At the MACE-MPA-0 (machine-learned potential) level, tetragonal CuPdHf [P4/mmm, tetragonal] shows a C44 of 65.21 GPa and a Poisson's ratio (Hill) of 0.315.
According to HLE17, the (100) facet of orthorhombic zinc metasilicate (ZnSiO3) [Pnma, orthorhombic] (9.8-Å-thick slab) has an ionization potential of 7.89 eV.
According to DFT-r2SCAN, Re_Ru (next to 5 As and 1 P) in monoclinic Ru2As3P [Pm, monoclinic] (sublattice concentration 1/8) has a substitution energy E_sub of 1.34 eV.
At the optB86b-vdW level, tetragonal MnCaSb2 [P4/nmm, tetragonal] (remark: not the ground state) shows a magnetization M of 0.76 Bohr magnetons per atom.